DFT results

Calculations on Hf5CuZn4 in P4/mmm, no. 123 with GGA-PBEsol yield a lowest ω_opt(Γ) (< 0 if imaginary) of 48.87 cm^-1.
With GGA-PBEsol, we obtain for AgCu2Al4 in R-3m, no. 166 a lowest ω_opt(Γ) (< 0 if imaginary) of 59.31 cm^-1.
With MACE-MPA-0 (machine-learned potential), we obtain for LiTlZnSe2 in C2/m, no. 12 a lowest ω_opt(Γ) (< 0 if imaginary) of 24.42 cm^-1.
With PET-OMat-S (machine-learned potential), we obtain for LaRhPdGa2 in P4/nmm, no. 129 a lowest ω_opt(Γ) (< 0 if imaginary) of 50.02 cm^-1.